Computed values

Formula; Case; Method; Remark; Electron potential energy in vacuum outside the positive polar surface minus that outside the negative one [eV]
a free-standing (101) film of 8 cation layers cut from polar orthorhombic (Pca21) ZrO2; polar axis c, with 1 H2O taken up on each face per 37 Å² cell; LDA on r²SCAN+rVV10 geometries; "not checked against measurements; it may have no barrier to the lower form; sensitive to the arrangement of H; only metastable"; -1.45
isolated slab with 6 metal-atom layers built from bulk ferroelectric Pca21 Hf0.5Zr0.5O2 in the (001) orientation; polar axis c, Hf and Zr in alternate planes, with 2 H2O taken up on each face per 26 Å² cell, faces named by its polarization as cut; r²SCAN on r²SCAN+rVV10 geometries; "not checked against measurements; the film left that phase as it relaxed, and what it became depends on the search; sensitive to the arrangement of H"; -0.44